DFT results

compound & symmetry & case & theory & remark & result \\
\hline
Al$_4$PN$_2$Sb & Pmm2, No. 25 & - & PBEsol & - & lowest zone-center optical phonon frequency (negative if imaginary) 50.64 cm-1 \\
Cs$_2$Ni$_3$P$_2$I$_2$ & Fmm2, No. 42 & - & PET-OMAD-S (machine-learned potential) & - & atomic volume 28.4 Å³ per atom \\
beta-SnF2 & P212121 & -2% uniaxial strain along [100] & rev-vdW-DF2 & - & energy relative to the unstrained structure 0.602 meV per atom; uniaxial stress (tension positive) -0.242 GPa \\
NaWOH$_3$ & P$\bar{1}$, No. 2 & - & PBEsol & doubtful: it includes the strain energy of another functional's geometry & enthalpy of formation -0.43 eV atom⁻¹ \\
Sr$_2$HfTiO$_6$ & Pmm2, No. 25 & - & SevenNet-l3i5 (machine-learned potential) & without LO-TO splitting & highest phonon wavenumber at q = 0 (without LO–TO splitting) 741 cm-1 \\
Mo$_2$SeS$_3$ & - & 2D slab, biaxially strained in plane by +0.8% & HSE03 & doubtful & conduction band minimum below the vacuum level 3.81 eV \\
GaAl$_3$N$_4$ & P3m1, No. 156 & [0001] axis strained uniaxially by +0.8% & PET-MAD-S 1.6+D3(BJ) (machine-learned potential) & without LO-TO splitting & highest phonon wavenumber at q = 0 (without LO–TO splitting) 819 cm-1 \\
YSc$_2$AlN$_4$ & I$\bar{4}$m2, No. 119 & [100] axis strained uniaxially by +0.75% & PBE & - & lattice parameter c 8.958 Å; crystallographic density D$_x$ 4.580 g/cc; average nearest-neighbor distance ⟨d$_{NN}$⟩ 2.186 Å; shortest bond length from Y to its first coordination sphere 2.294 Å; distance from yttrium to the furthest atom in its first coordination sphere 2.315 Å; average transverse strain -0.167 % \\